transition-state theory on HSE06-D3(BJ)//r²SCAN+rVV10 predicts that AsH3 adsorbed on dehydrated amorphous SiO$_{2}$ with 1.4 free OH groups per nm² and strained, exposed Si atoms (cell footprint 1.45 nm², gas pressure set to 10 Pa) (remark: not checked against measurements; one patch of a glass that a learned potential made; the slab has a lower form) has a log10(equilibrium coverage) of the molecularly adsorbed species at 250 °C, as a fraction of sites and with reactions neglected of -7.0.
transition-state theory on HSE06-D3(BJ)//r²SCAN+rVV10 gives imidazole adsorbed on amorphous HfO2 with 6.7 OH per nm² (1.19 nm² cell, gas at 10 Pa) (remark: not checked against measurements; one patch of a glass that a learned potential made) a log10(equilibrium coverage) of the molecularly adsorbed species at 250 °C, as a fraction of sites and with reactions neglected of -0.1.
transition-state theory on r²SCAN+rVV10 gives MoCl5 adsorbed on a full inhibitor layer of 1-hexyne (bound by BuCCH → C6H9* + ½ H2; 5.4 per nm²), less one molecule per cell, on bare W(110) (1.48 nm² cell, gas at 10 Pa) (remark: not checked against measurements; the adsorbed precursor is ionized, so this holds only at about one per cell; with estimated vibrations) a log10(equilibrium coverage) of the molecularly adsorbed species at 400 °C, as a fraction of sites and with reactions neglected of -3.9.
transition-state theory on HSE06-D3(BJ)//r²SCAN+rVV10 predicts that MoO2Cl2 adsorbed on a full inhibitor layer of 1,2,4-triazole (bound by triazole + OH* → C2H2N3* + H2O; 2.7 per nm²), less one molecule per cell, on OH-terminated amorphous Al$_{2}$O$_{3}$ (7.2 OH nm⁻²) (cell footprint 1.11 nm², gas pressure set to 10 Pa) (remark: not checked against measurements; one patch of a glass that a learned potential made; the slab has a lower form; with estimated vibrations) has a log10(equilibrium coverage) of the molecularly adsorbed species at 400 °C, as a fraction of sites and with reactions neglected of -1.3.
transition-state theory on optB88-vdW//r²SCAN+rVV10 predicts that bis(ethylcyclopentadienyl)ruthenium adsorbed on a full inhibitor layer of bis(dimethylamino)dimethylsilane (bound by SiMe2(NMe2)2 → SiC6H17N2* + ½ H2; 1.9 per nm²) on clean Ru(0001) (cell footprint 1.57 nm², gas pressure set to 10 Pa) (remark: not checked against measurements; with estimated vibrations) has a log10(equilibrium coverage) of the molecularly adsorbed species at 250 °C, as a fraction of sites and with reactions neglected of -6.5.
transition-state theory on rev-vdW-DF2//r²SCAN+rVV10 predicts that MoCl5 adsorbed on a full inhibitor layer of bis(dimethylamino)dimethylsilane (bound by SiMe2(NMe2)2 → SiC6H17N2* + ½ H2; 2.0 per nm²), less one molecule per cell, on clean Mo(110) (cell footprint 1.54 nm², gas pressure set to 10 Pa) (remark: not checked against measurements; its electronic state is in doubt; the inhibitors move aside, over an unknown barrier; with estimated vibrations) has a log10(equilibrium coverage) of the molecularly adsorbed species at 400 °C, as a fraction of sites and with reactions neglected of 0.0.
transition-state theory on r²SCAN+rVV10 predicts that bis(cyclopentadienyl)ruthenium adsorbed on a full inhibitor layer of aniline (bound by aniline → C6H6N* + ½ H2; 5.4 per nm²) on bare Cu(111) (1.48 nm² cell, gas at 10 Pa) (remark: not checked against measurements; with estimated vibrations) has a log10(equilibrium coverage) of the molecularly adsorbed species at 250 °C, as a fraction of sites and with reactions neglected of -8.8.
transition-state theory on r²SCAN+rVV10 predicts that H2 adsorbed on a full inhibitor layer of CF3COOH (bound by CF3COOH + NH2* → C2O2F3* + NH3; 3.4 per nm²) on NH$_{2}$/NH-terminated amorphous Si$_{3}$N$_{4}$ (4.3 NH$_{2}$/nm², 4.3 NH/nm²) (cell footprint 1.16 nm², gas pressure set to 10 Pa) (remark: this method missed its lab check on layers' densities and losses; one patch of a glass that a learned potential made; the slab has a lower form) has a log10(equilibrium coverage) of the molecularly adsorbed species at 250 °C, as a fraction of sites and with reactions neglected of -7.3.
transition-state theory on r²SCAN+rVV10 gives MoF6 adsorbed on a full inhibitor layer of aniline (bound by aniline → C6H6N* + ½ H2; 4.5 per nm²) on clean (100) surface of TiN (cell footprint 1.78 nm², gas pressure set to 10 Pa) (remark: not checked against measurements; it binds more strongly between the inhibitors; the adsorbed precursor is ionized, so this holds only at about one per cell; with estimated vibrations) a log10(equilibrium coverage) of the molecularly adsorbed species at 400 °C, as a fraction of sites and with reactions neglected of -3.8.